When BiPtRh2O6 (Cmmm, No. 65) is calculated with r2SCAN, the shear modulus μ is 81 GPa and the elastic modulus is 215 GPa.
When TaAs (P-6m2, No. 187) is calculated with PBEsol, the shear modulus μ is 114 GPa and the elastic modulus is 286 GPa.